LuInO3 in P63cm; DFT-r2SCAN; aa component of the lattice thermal conductivity tensor at 300 K (BTE with r2SCAN force constants): 8.82 W/m·K; b-axis lattice thermal conductivity at 300 K from the Boltzmann transport equation with r2SCAN: 8.82 W/m·K; phonon thermal conductivity along the c axis at 300 K from r2SCAN Boltzmann transport calculations: 10.66 W/m·K; Λ_50 at 300 K (phonon BTE, r2SCAN): 115.7 nm; r2SCAN-BTE orientationally averaged lattice thermal conductivity at 300 K in the isotopically pure limit: 9.50 W/m·K; four-phonon scattering rate of heat-carrying phonons normalized to their total rate at 300 K (Boltzmann equation, r2SCAN functional): 3.9 %